Calculated properties

According to SG4, tetragonal Cd3Hg2SeTe4 (I-4m2) (remark: without LO-TO splitting) has a highest zone-center phonon of 157 cm⁻¹. At the r2SCAN+D4 level, tetragonal La3O4Br (P4/mmm) (fixed Ac3O4Br cell) shows a computed band gap of 3.41 eV. At the SOGGA11 level, orthorhombic ScHf2N (Cmmm) shows a density of states within about 0.2 eV of the Fermi level of 0.722 states/eV per atom, a mean Fermi velocity of 3.322 10⁵ m/s, a Drude plasma energy (mean over directions) of 3.804 eV and a resistivity times mean free path, ρλ (mean over directions) of 13.11 10⁻¹⁶ Ω m². According to LDA, tetragonal HfTiSi (I4/mmm) has a density of states within about 0.2 eV of the Fermi level of 0.883 states/eV per atom. At the GAM level, rhombohedral ScNaSSe (R3m) (remark: without LO-TO splitting) shows a highest zone-center phonon of 305 cm⁻¹. As measured, LiNbO3 (R3c) has a static permittivity of 28 (single crystal, along polar axis). At the PBEsol level, ferroelectric LiNbO3 (R3c) shows a static dielectric constant of 38.6. According to BLYP+D3(BJ), tetragonal Na2CsNbO4 (I-42m) ((001) plane strained biaxially by -2%) has a lowest optical phonon at the zone centre (negative if imaginary) of 92.22 cm⁻¹, a mean electronic relative permittivity of 2.989, a long-wavelength refractive index (mean over directions) of 1.729 and a birefringence (extraordinary less ordinary index) of 0.011. According to rVV10, monoclinic MgPb2I6 (C2/m) has a hole mass (harmonic mean over directions) of 0.663 m_e, a shear modulus (Hill average) of 6.81 GPa, a Young's modulus (Hill average) of 18.02 GPa and a Poisson's ratio (Hill average) of 0.323. At the SevenNet-l3i5+D3(BJ) (machine-learned potential) level, triclinic BaCaGe4O10 (P1) shows a shear modulus (Hill average) of 47.50 GPa, a Young's modulus (Hill average) of 124.6 GPa, a highest zone-centre vibration of the computed cell of 794.1 cm⁻¹, a Poisson's ratio (Hill average) of 0.312, a longitudinal speed of sound in a polycrystal of 5.724 km/s and a transverse speed of sound in a polycrystal of 2.994 km/s. According to PBEsol, monoclinic Nb3W5 (C2) has a volume of 16.3 Å³ per atom. At the LDA level, cubic PtIn4 (Pm-3m) (remark: doubtful: it includes the strain energy of another functional's geometry) shows a formation energy of -0.06 eV per atom. According to PBEsol, Al2SeS (Pmn21) has a formation energy of -0.69 eV per atom.